Simulation summary

Calculations on TiAl3-type TaNi₃ with GGA-PBEsol yield a shear modulus of 106 GPa and a tensile modulus of 278 GPa. Calculations on AcTe₂S (Cmcm) with r²SCAN+rVV10 yield a bulk modulus K of 47 GPa. Calculations on Li₂Sr₅Ca₁₀Si₄S₁₈ (R3̄m) with HSE yield a calculated E_gap of 1.46 eV. With HSE, we obtain for antifluorite Mg₂Sn (Fm3̄m) a calculated smallest direct band-gap energy Eg,dir of 2.10 eV. Experiment gives Mg2Sn (Fm-3m) a smallest direct gap of 1.2 eV. With r²SCAN, we obtain for RbMoSbO₆ (P4₁) (temperature: 300) a phonon thermal conductivity along the c axis at room temperature from r2SCAN Boltzmann transport calculations of 1.61 W/mK. Calculations on Sb₂Te₂S (R3m) (temperature: 300, bands: hse06, carriers: holes, doping: 19) with phonons at Γ and the response to a field (r²SCAN+rVV10) yield an ε_static as supplied to AMSET of 536.6 and an effective PO phonon energy ħω_PO of 20 meV. Calculations on the (010) surface of Y3As2Se (Immm) with r²SCAN yield a work function φ of 2.90 eV. With r²SCAN, we obtain for PaTcGe (P4/nmm) a net spin moment of 0.00 μ_B/atom. With r²SCAN, we obtain for α-NaAlO2 (R-3m) a crystallographic density Dx of 3.62 g/cm3, an energy relative to competing phases of 29 meV per atom and a cohesive energy (E_coh) of 5.37 eV atom⁻¹. Measurements on NaAlO2 (R-3m) find a density of 3.61 g/cm³ (α-NaFeO2 type, high-pressure form, synthesised at 110 kbar and 900 C). With r²SCAN+U+rVV10, we obtain for Mg₉MnO₈(AsO₄)₂ (R3̄m) a bulk modulus K of 143 GPa. Calculations on the La-Ni-Os compound La₂NiOs₃ (R3̄m) with r²SCAN, at 300 K with vibrations yield a vibrationally corrected r²SCAN volume at room temperature of 18.74 Å^3/atom. Calculations on Ag₂In₂Mo₉S₁₁ (silver indium molybdenum sulfide) (C2/c) with HSE yield a net spin moment of 0.00 μ_B/atom. Calculations on the K-Au-Ga compound KAu₄Ga₆ (I4/mmm) with r²SCAN, from the Fermi surface yield a ⟨ħω_p⟩ of 5.34 eV. Calculations on Cs₄MnO₄ (cesium manganese oxide) (I4̄) with r²SCAN+U yield a mean atomic volume of 25.2 Å^3/atom. With r²SCAN, we obtain for Ca₄ZrN₃ (calcium zirconium nitride) (P2₁/m) (wavelength: 633, thickness: 10) a difference in reflectivity between polarization directions at a wavelength of 633 nm of 24 points, a ⟨σ_abs⟩/V over the 400–700 nm band for a small sphere in H₂O of 14.5 μm² per μm³, a ⟨σ_abs⟩/V over the 700–1350 nm band for a small sphere in H₂O of 21.1 μm² per μm³ and an avg. imaginary dielectric constant from band-to-band transitions (800–2500 nm) of 7.5. With r²SCAN, we obtain for Sc₂Ge₂O₇ (Fd3̄m) a bulk modulus K of 235 GPa. Calculations on the (112) face of NbV₂Si (niobium vanadium silicide) (P4₂/mmc) with r²SCAN yield a work function φ of 3.79 eV. Calculations on La₅Ge₃N (P4/ncc) with GGA-PBEsol yield a mean atomic volume of 25.9 Å^3/atom. With HSE, we obtain for SrMg2N2 (P-3m1) a calculated E_gap of 2.91 eV. With r²SCAN, we obtain for L21 AgAuZn₂ an intrinsic resistivity at 300 K of 6.6 μΩ-cm. With r²SCAN, we obtain for Ni4InO8 (R-3m) a crystallographic density Dx of 5.48 g/cm3, a cohesive energy (E_coh) of 4.49 eV atom⁻¹ and a DOS at the Fermi level of 0.12 per eV per atom. With r²SCAN+rVV10, we obtain for RbKSi6As6 (Pm) a ΔEf of -0.30 eV atom⁻¹. With r²SCAN, we obtain for CsGaP2 (P212121) a ΔEf of -0.57 eV atom⁻¹. With r²SCAN, we obtain for the (112) face of Fe-Pt compound Fe₃Pt (Immm) a surface energy per unit area of 2.08 J m⁻². Calculations on Fe4Ga11Ge (P2/m) with r²SCAN yield a shear modulus of 70 GPa and a tensile modulus of 175 GPa. Calculations on the (21-31) surface of LuHf3Be4Ge3Si (P-6m2) with r²SCAN yield a surface energy per unit area of 1.96 J m⁻². With r²SCAN, we obtain for the (101̄0) face of V₅MoN₆ (vanadium molybdenum nitride) (P6̄2m) a surface energy per unit area of 3.43 J m⁻². With r²SCAN, we obtain for the (111) face of Sc₂Rh₆B (scandium rhodium boride) (Fm3̄m) a work function φ of 4.59 eV. With TASK, we obtain for TiSnO₄ (titanium tin oxide) (Pbca) a calculated Eg,dir^TASK − Eg,fund^TASK of 0.00 eV. Calculations on Th2Si (I4/mcm) with r²SCAN yield a shear modulus of 45 GPa and a tensile modulus of 113 GPa. With r²SCAN+rVV10, we obtain for Mg₃TeSe₂ (Cc) a ΔEf of -1.30 eV atom⁻¹. With HSE, we obtain for Zn₂BeSe₂Br₂ (P4̄m2) a ΔEf of -0.95 eV atom⁻¹.